Computed values

We ran HSE06 on the Pb4SnSe2Te3 (010) surface in Cm, No. 8 (8.9 Å film) and found that its theoretical energy band gap is 1.37 eV. When VTaO4 in C2/m is calculated with HSE06, the a-axis lattice constant is 12.59 Å, the length of lattice vector b is 3.830 Å and the lattice constant c is 6.647 Å. We ran HSE06+D3(BJ) on a sheet of NbMoS4 in Pmmn (2 layers) and found that its average DOS within approximately ±0.2 eV of the Fermi level is 0.251 states/eV per atom. We ran HSE06 on the PuNiC2 (010) surface in Amm2, No. 38 (6.8 Å film) and found that its average DOS within approximately ±0.2 eV of the Fermi level is 0.199 states/eV per atom, its spin polarization near the Fermi level is 10.88 % and its highest spin magnetic moment among all atomic sites is 4.634 μ_B. When Co2PdPt in P-1, No. 2 is calculated with EAM (force field), the GH is 51.10 GPa, the Young's modulus (Voigt–Reuss–Hill average) is 142.3 GPa, the maximum zone-centre phonon frequency ω_max of the modelled cell is 306.7 1/cm, the VRH Poisson's ratio is 0.392, the polycrystalline P-wave velocity is 4.599 km s⁻¹ and the polycrystalline shear wave velocity is 1.939 km s⁻¹. When a cadmium dopant on a gallium site (site 2 of 3) in Ca2Ir3ZnGa4 in P-4m2, No. 115 (1 in 16) is calculated with r²SCAN, the a-axis lattice constant is 4.097 Å, the lattice constant c is 10.90 Å, the mean distance between the dopant and its 4 nearest neighbours is 2.681 Å and the atomic volume change ΔΩ/Ω0 is 0.714 %. When the SrBeAsH (11-20) surface in P3m1, No. 156 (4.0 Å film) is calculated with HSE06+BSE, the lowest direct exciton binding energy is 1.283 eV and the lowest optically allowed excitonic transition energy is 1.570 eV. When H substituting for O (site 1 of 6) in Y4Zr3O12 in P-1 (1 in 24) is calculated with r²SCAN+D3(BJ) (remark: doubtful: it includes the strain energy of another functional's geometry), the energy of substitution is 5.92 eV. When the (0001) surface of Sc2Pd2Sn in R-3m (9.8 Å film) is calculated with r²SCAN+SOC, the γ_surf is 1.36 J/m². We ran HSE06 on the CdInPS (11-20) surface in R3m, No. 160 (4.1 Å film) and found that its electron affinity is 3.34 eV. We ran optPBE-vdW on the ScHfRhZn (110) surface in P4mm, No. 99 (9.1 Å film) and found that its average DOS within approximately ±0.2 eV of the Fermi level is 0.744 states/eV per atom. We ran HSE06 on the Ag2Cu7 (11-20) surface in P-31m, No. 162 (6.8 Å film) (remark: doubtful) and found that its average DOS within approximately ±0.2 eV of the Fermi level is 0.252 states/eV per atom.